Computed values

- MoCl3Br (Immm): GGA-PBEsol density of states within about 0.4 eV of the Fermi level 0.576 states/eV per atom